Computed values

When one impact of a neutral 75 eV Ar atom on (2×1)-reconstructed silicon (100) surface with one fluorine atom bonded to each dimer atom (incident along the normal, aimed at a point 0.1 Å from the highest atom, which is F, on a line that passes 0.11 Å from F 1.5 Å above the top and 0.60 Å from Si at the top, slab at 0 K, depths below the host's highest atom, negative above it) is calculated with r2SCAN molecular dynamics (remark: one trajectory, not a mean), the r(projectile–nearest atom) at t = 29.7 fs is 3.13 Å, the r(projectile–nearest atom) at t = 46.6 fs is 2.73 Å, the r(projectile–nearest atom) at t = 103.6 fs is 2.75 Å, the r(projectile–nearest atom) at t = 214.6 fs is 2.81 Å, the r(projectile–nearest atom) at t = 337.6 fs is 3.03 Å and the r(projectile–nearest atom) at t = 409.6 fs is 3.47 Å.